Computed values

monoclinic ZnNaPO4 (space group P2_1/c, monoclinic), calculated at 300 K | r²SCAN | frequency below which phonons contribute 90% of κ_L in 100 nm grains 138 cm^-1
CaGe(SO4)3 (space group R3c), at 300 K | r²SCAN | frequency below which phonons contribute 90% of κ_L in 100 nm grains 270 cm^-1
monoclinic BaAu2S4O16 (space group C2/m, monoclinic), calculated at 600 K | r²SCAN | frequency below which phonons contribute 50% of κ_L in 100 nm grains 59 cm^-1 | frequency below which phonons contribute 90% of κ_L in 100 nm grains 685 cm^-1
kieserite-type MgSeO4·H2O (space group C2/c, monoclinic), calculated at 300 K | r²SCAN | frequency below which phonons contribute 90% of κ_L in 100 nm grains 207 cm^-1
cubic Mg4P6N12Se (space group I-43m, cubic), calculated at 300 K | r²SCAN | frequency below which phonons contribute 50% of κ_L in 100 nm grains 147 cm^-1 | frequency below which phonons contribute 90% of κ_L in 100 nm grains 355 cm^-1
monoclinic CuBSe2 (space group C2/m, monoclinic), calculated at 600 K | r²SCAN | frequency below which phonons contribute 90% of κ_L in 100 nm grains 216 cm^-1
hexagonal Ta7NdO19 (space group P-6c2, hexagonal), calculated at 300 K | r²SCAN | frequency below which phonons contribute 50% of κ_L in 100 nm grains 81 cm^-1
cubic Zn4P6N12Se (space group I-43m, cubic), calculated at 300 K | r²SCAN | frequency below which phonons contribute 50% of κ_L in 100 nm grains 122 cm^-1 | frequency below which phonons contribute 90% of κ_L in 100 nm grains 444 cm^-1